Calculated properties

Within r²SCAN+rVV10, a wurtzite-phase Al$_{0.67}$Sc$_{0.33}$N(0001) layer between two platinum (111) contacts held at the same potential (8 cation planes thick, ordered alloy with zigzag chains of the rarer cation, at +1% biaxial strain, fcc Pt strained to fit the film, abrupt single-domain model, at the interface that the polarization points away from) (remark: not checked against measurements) is found to have an areal density of contacts from the film's N to the electrode's Pt of 10.6 per nm², a shortest length of contacts from the film's N to the electrode's Pt of 2.09 Å, a mean length of contacts from the film's N to the electrode's Pt of 2.12 Å, an areal density of contacts from the film's Sc to the electrode's Pt of 14.2 per nm², a shortest length of contacts from the film's Sc to the electrode's Pt of 2.66 Å and a mean length of contacts from the film's Sc to the electrode's Pt of 3.31 Å.